Ba3MgO [Pm-3m, #221], +2% biaxial strain in the (001) plane / r²SCAN / softest optical mode frequency at q = 0 (negative if unstable) -47.64 1/cm
AgTi4 [I4/mmm], +3% shear strain between [100] and [001] / GGA-PBEsol / softest optical mode frequency at q = 0 (negative if unstable) 94.98 1/cm